Calculated properties

DFT-PBEsol predicts that randomly distributed Pt vacancies in Pt₂Si [I4/mmm] (concentration 9% on the platinum sublattice, 6.1 per 100 sites overall) (remark: even the perfect host changes shape in PBEsol, so it may not keep this structure) has a d_min(Si–Si) of 3.57 Å, a closest Si···Pt contact of 2.33 Å and a d_min(Pt–Pt) of 2.74 Å. DFT-HSE06 gives a Ge dopant on a Cu site in cuprite (Cu₂O) (remark: a further charge may be stable) a maximum stable charge state of 1 e and a q_min (lowest stable charge state) of -1 e. transition-state theory on r2SCAN+rVV10 predicts that the reaction Hf(NEtMe)4 → Hf(NEtMe)3* + NEtMe* (Hf(NEtMe)4 = tetrakis(ethylmethylamido)hafnium) at a full inhibitor layer of bis(dimethylamino)dimethylsilane (bound by SiMe2(NMe2)2 → SiC6H17N2* + ½ H2; 1.9 per nm²), less one molecule per cell, on bare Ru(0001) (1.57 nm² cell, gas at 10 Pa) (remark: not checked against measurements; an unconfirmed saddle; with estimated vibrations) has a log10 of the frequency factor for reaction of the adsorbed molecule in s⁻¹ at 250 °C of 9.7 and a decadic logarithm of the rate coefficient in s⁻¹ for reaction out of the adsorbed state at 250 °C of -0.5. LAK predicts that Ca [Im3̄m] (after r2SCAN structural relaxation) (remark: the lattice has imaginary phonons at 295 K in one or more functionals) has a ρ₀λ figure of merit in the constant-mean-free-path approximation of 10.7 ×10⁻¹⁶ Ω m². LAK on r2SCAN geometries predicts that SnO2 (P42/mnm) with Ti on 4.17% of the Sn sites (1.1×10²¹ cm⁻³) (periodic array of neutral dopants, at the undoped r2SCAN lattice, no spin-orbit coupling) (remark: not checked against measurements) has a ratio of doped to pristine conduction band velocity where E_F would lie with one electron per dopant, corrected for the array's zone folding of 0.93, an unfolded conduction-band spectral weight at the Fermi level expected for one electron per dopant of 93 %, a Ti contribution to the conduction band at the energy reached by filling it with one electron per dopant of 1.7 % and a projected weight of the undoped conduction band on the atom to be replaced, at the level one electron per dopant would reach of 2.3 %. r2SCAN with half a core hole gives an O atom (neighbours Ga at 1.85 Å (which has 4 O), Ga at 1.93 Å (4 O), Ga at 2.05 Å (5 O)) in amorphous In-Ga-Zn oxide (In:Ga:Zn = 1:3:2) (defect-free, quenched sample 2, 1 eV broadening, energy scale calibrated to ZnO's measured peak) (remark: not checked against measurements; a learned potential made the glass) an O K-edge absorption cross section at the 1st of 2 peaks of 1.14 Mb and an absolute height of the 2nd of 2 peaks in the oxygen K-edge absorption spectrum of 1.24 Mb. rev-vdW-DF2 predicts that the reaction HCOOH* → CHOH* + O* on Mo(110) precovered with 10.7 O per nm² (1.12 nm² cell) (remark: this method missed its lab check on clean surfaces' barriers; the layer has a lower arrangement that the search missed; the barrier may be far too high, as the path may not begin at the reactant's lowest pose; counts from the reactant's rearranged layer; the top may be too high, as its layer is in a higher form than the reactant's) has a reverse activation energy relative to the separately adsorbed products of 2.16 eV and a transition-state energy relative to that on the clean surface, both referenced to the gas phase of 1.33 eV. rev-vdW-DF2 gives an ordered monolayer of the carboxylic acid C13H10O2 (R-COOH → RCOO* + ½ H2, R = biphenyl-4-yl) on adsorbate-free W(110) surface (Γ = 4.72 molecules nm⁻², 2/cell) (remark: this kind of calculation missed its lab check; such changes were mostly too negative) a WF shift vs. uncoated substrate of -2.16 eV. DFT-r2SCAN gives N on S's site next to P on S's site in 2H-MoS2 [P63/mmc] (2H polytype, at the measured lattice, charge 0, atom: P with 1 N at 2.02 Å and 3 Mo at 2.42 Å, part of the defect) a QTAIM atomic charge of P in the ground state of 0.01 e. rev-vdW-DF2 gives Rh(cyclo[CH2CH2CHCHCH2CHCHCH])Cp adsorbed on Rh(211) (remark: some starts fell apart, so it may be short-lived) a shortest Rh-Rh bond length at the adsorbate/surface interface of 2.57 Å, a minimum adsorbate–surface C–Rh distance of 2.10 Å, a d_max(C-C) within the adsorbate of 1.55 Å and a Rh–C bond length in the adsorbate of 2.14 Å. DFT-r2SCAN gives an O atom (bonded to 1 In, 2 Ga and 1 Zn; 2.87 Å from the defect) at an O vacancy (charge 0; the missing O was bonded to 1 Ga and 3 Zn; nearest metals Ga at 1.5 Å, Zn at 1.5 Å, Zn at 2.6 Å, Zn at 2.7 Å and Ga at 3.6 Å) in InGaZnO₄ in the amorphous state (remark: not checked against measurements; a learned potential made the glass; with the core hole its sign may differ) an O 1s BE shift (initial state only) vs. mean O BE of the defect-free film of 0.38 eV and an initial-state chemical shift of the O 1s XPS binding energy from the same atom's defect-free value of 0.09 eV. r2SCAN+rVV10//rev-vdW-DF2 gives the reaction AlH3(N(CH3)3)* → AlH3* + N(CH3)3* on Ir(111) precovered with 11.6 F per nm² (lateral cell area: 1.03 nm²) (remark: the same calculation in rev-vdW-DF2 missed its lab check on clean surfaces' barriers; only an estimate, as no saddle converged) an apparent activation energy relative to the gas-phase reactant of -4.34 eV. DFT-r2SCAN predicts that interstitial O in amorphous In-Ga oxide (In:Ga = 1:1) (at a site where it rests at charge 0 as a peroxide ion, with O bonded to Ga at 1.91 Å, In at 2.34 Å, and O bonded to In at 2.13 Å, In at 2.28 Å) (remark: a learned potential made the glass; not checked against measurements, and a related check on crystals missed; one site in one model; includes a lasting rearrangement of the glass) has a (2−/0) transition level above the valence band of 0.71 eV. ωB97M-V//ωB97X-D3(BJ) predicts that the gas-phase dissociation GaH2(SMe)⁻ → GaH2⁻ + SMe (remark: not checked against measurements) has a ΔE of dissociation at 0 K of 2.70 eV. DFT-r2SCAN gives an H atom (neighbours Ga at 1.68 Å (which has 4 O), Ga at 1.80 Å (4 O); nearest O at 2.34 and 2.43 Å) at an O vacancy holding one H (charge -1; as H on metal; the missing O was bonded to 4 Ga; nearest metals Ga at 1.7 Å, Ga at 2.0 Å, Ga at 2.2 Å, Ga at 2.2 Å and Ga at 3.3 Å) in amorphous In-Ga-O with In:Ga = 1:2 (remark: such values missed their lab check, which had only other elements; a learned potential made the glass; it may ionize in a larger cell; metals trap two of the electrons, and in HSE06 such forms are almost never as stable as charge +1) a ²H quadrupole coupling constant C_Q of -0.044 MHz and a η_Q of 0.84. r2SCAN+rVV10 predicts that a free-standing (201) film of 8 cation layers cut from antipolar orthorhombic (Pbca) ZrO2 (indexed on a 10.1 × 5.3 × 5.1 Å cell, bare) (remark: the same calculation in HSE06 missed its lab check; the k-mesh can miss a band edge) has an average bulk-referenced IP of the two surfaces of 6.41 eV. HSE06 on r2SCAN+rVV10 geometries predicts that polar orthorhombic (Pca21) HfO₂ with Ba on 6.25% of the cation sites and compensating vacancies on 3.12% of the O sites (zero stress, one Hf₃₀Ba₂O₆₂ special quasirandom structure (SQS)) (remark: not checked against measurements) has a calculated band gap (counting any defect levels) of 5.4 eV. DFT-r2SCAN predicts that strontium- and zirconium-codoped wurtzite GaN, with 25% and 25% of cation sites occupied, respectively (zero stress, one Ga₂₄Sr₁₂Zr₁₂N₄₈ special quasirandom structure (SQS)) (remark: the same calculation in r2SCAN+rVV10 missed its lab check) has an optical dielectric constant normal to the c-axis of 6.21 and an extraordinary component of the high-frequency dielectric tensor, E ∥ c of 6.21. ωB97M-V//ωB97X-D3(BJ) predicts that the dissociative (e,2e) ionization of gas-phase Ru(CO)(PH₃) to PH₃⁺ and neutral Ru(CO) (remark: not checked against measurements; a ground state's spin is unsure) has a thermodynamic threshold (T = 0 K) of 11.07 eV. r2SCAN+rVV10 on rescaled rev-vdW-DF2 geometries gives Ag in place of one Si atom 1.5 Å below the Si-terminated IrSi(011) surface (axes b < a < c) (remark: the same calculation in rev-vdW-DF2 missed its lab check on pure metals; metastable, as the impurity lies lower away from the site; reference state: a whole plane shifted sideways, so it may depend on the slab's size) a segregation energy E_seg with respect to the same type of site at a depth of 4.5 Å (negative if this site is favoured) of -0.17 eV. rev-vdW-DF2//r2SCAN+rVV10 gives the reaction RuO4 → RuO3* + O* at a full inhibitor layer of hexafluoroacetylacetone (enol) (bound by Hhfac → C5HO2F6* + ½ H2; 2.7 per nm²), less one molecule per cell, on Cu(111) (clean surface) (slab cell with a surface area of 1.48 nm²) (remark: not checked against measurements; an unconfirmed saddle; the inhibitors move aside, over an unknown barrier) an E_TS − E(separated reactants) of -2.01 eV, an activation energy from the adsorbed state of 0.62 eV and an inhibitor-induced shift in transition-state energy (inhibited minus uninhibited surface, each at its best site) of -0.22 eV. ωB97X-D3(BJ) predicts that the reactant complex of the gas-phase ligand exchange ZrCl4 + SiH(CH3)3 → ZrHCl3 + SiCl(CH3)3 (singlet) has a Si-Cl internuclear distance for the bond formed in going from reactants to products of 3.66 Å and a Si–Cl Mayer BO (bond made in the reaction) of 0.00. B3LYP-D4/C-PCM predicts that the sixth transition state in the aqueous cleavage of the Si-N bond of Si(NH2)2F-NHSiH3 (a cluster model of silicon nitride) by HF2⁻ (1 further explicit water, etchant at 1 mol/L, associative path; at this point: Si-N breaks) has a Si–N(leaving group) distance of 2.554 Å and a magnitude of the imaginary frequency ν‡ of 92 cm⁻¹. a mean-field microkinetic model on optB88-vdW//rev-vdW-DF2 (worse than guessing on published processes) gives thermal ALD, film: Al₃Ti, starting surface: Al₃Ti(110), Al-terminated, pulse sequence: TiF₄, AlCl₃, H₂ (doses: 10 Pa for 2 s then 100 Pa for 10 s then 100 Pa for 10 s, with 5 s purges) (remark: this model missed its lab check; saturation is unsure, as dense layers rebuild the surface; no growth of Al3Ti; that may be false, as this functional puts deposition too far uphill; the outcome rests on a by-product's vapour pressure, which is very unsure) a net Al deposition per ALD cycle at 200 °C of 0.00 atoms/nm² and a net Ti deposition per ALD cycle at 200 °C of 0.00 atoms/nm². RPBE ΔSCF on r2SCAN+rVV10 geometries gives a C atom (bonded to H and 2 O, and to Si of the surface) of intact adsorbed HCOOH on bare C54-TiSi2(001) (coverage 0.64 per nm²) (remark: its lab check passed, but had no case like this; the thin slab distorts; the surface is metastable, as it has a lower form) a BE(C 1s) relative to the Fermi edge with single-line experimental calibration of 287.06 eV. DFT-r2SCAN gives the Σ11 (332)[1-10] symmetric tilt grain boundary in diamond-cubic Ge (remark: not checked against measurements; may depend on the cell's size) a work of decohesion to relaxed, pristine free surfaces of 2.13 J/m^2. PBE0-D3(BJ) predicts that gaseous ZnEt2(NH3) has a dipole moment of 3.33 D, an energy of the highest-lying occupied molecular orbital of -5.93 eV, a calculated ε_LUMO − ε_HOMO of 5.26 eV, a zero-point vibrational energy of 435.3 kJ mol⁻¹, a S° at T = 298 K of 434 J/(mol K) and a harmonic IR peak position of the most intense band of 1111 cm⁻¹. collision-limit rate theory on CCSD(T)//ωB97X-D3(BJ) predicts that the gas-phase oxidative addition Pt(CH3)2 + SiH2Cl2 → PtH(SiHCl2)(CH3)2 (remark: the same calculation in ωB97M-V missed its lab check on rates; no saddle was found, and the real rate may be far lower; a species has a lower, rearranged form; may be far slower at low pressure; the bond is only partly broken in the product) has an upper bound on log10 k_HPL at 100 °C (k in cm³/molecule/s) of -9.6, an upper bound on log10 k_HPL at 200 °C (k in cm³/molecule/s) of -9.5, an upper bound on log10 k_HPL at 300 °C (k in cm³/molecule/s) of -9.5 and an upper bound on log10 k_HPL at 400 °C (k in cm³/molecule/s) of -9.4. ωB97M-V//r2SCAN+rVV10 predicts that the reaction O-H* + HfCp2Cl2 → O-Hf(C5H5)2Cl* + HCl (HfCp2Cl2 = dichlorobis(cyclopentadienyl)hafnium) at a full inhibitor layer of bis(dimethylamino)dimethylsilane (bound by SiMe2(NMe2)2 + H* → SiC4H12N* + C2H7N; 1.7 per nm²) on a-HfO₂ slab with 6.7 surface OH per nm² (slab cell with a surface area of 1.19 nm²) (remark: not checked against measurements; one patch of a glass that a learned potential made) has a reaction energy from the separated reactants to the separated products of 0.85 eV. r2SCAN+rVV10 gives bis(ethylcyclopentadienyl)ruthenium adsorbed on a full inhibitor layer of (dimethylamino)trimethylsilane (bound by SiMe3(NMe2) + H* → SiC3H9* + C2H7N; 2.5 per nm²) on disordered RuO2 layer on Ru(0001), with 3.8 OH per nm² (a model of ruthenium's native oxide) (1.57 nm² cell) (remark: not checked against measurements; one patch of a glass that a learned potential made) an adsorption energy of the intact molecule, negative when bound of -0.71 eV. TASK on r2SCAN geometries gives crystalline germanium (Fd-3m) with 6.8×10²⁰ cm⁻³ of phosphorus impurities occupying 1.56% of the lattice sites (neutral dopants in a periodic supercell, undoped r2SCAN lattice parameters, without SOC, CBM taken at L) (remark: not checked against measurements) a rigid-band Fermi level above the CBM of the pristine host at the same electron density of 0.418 eV and a g(E_F) of the undoped host in the rigid-band model at equal electron concentration of 3e+21 per eV per cm³. PBEsol + Landauer transport predicts that the Σ11 (77-1)/(-5-57)[1-10] asymmetric tilt grain boundary in fcc Ag (remark: the same calculation in r2SCAN missed its lab check; a lower structure may exist) has an area-normalized resistance of 0.190 fΩ m², a mean electron reflectance with the (771̄) grain as the incident side of 16.3 %, a mean electron reflectance with the (5̄5̄7) grain as the incident side of 12.4 % and a Landauer–Büttiker conductance per unit area of 0.7545 ×10¹⁵ S/m².